First-principles data

compound & space group & case & method & remark & result \\
\hline
Sr$_{2}$CuInO$_{3}$Se & P4/nmm & - & GGA-PBEsol & - & directionally averaged hole effective mass (harmonic mean) 0.515 m_0 \\
Rb$_{2}$MoF$_{4}$Br$_{2}$ & I4/mmm & - & HSE06 & doubtful & directionally averaged hole effective mass (harmonic mean) 2.570 m_0 \\
SrPb$_{2}$O$_{2}$I$_{2}$ & C2/m & +2% biaxial strain in the (001) plane & rVV10 & - & average volume per atom 29.5 Å³/atom \\
ordered Ba$_{0.5}$Sr$_{0.25}$Ca$_{0.25}$Te & Cmmm & - & r2SCAN+D3(BJ) & - & average volume per atom 39.2 Å³/atom \\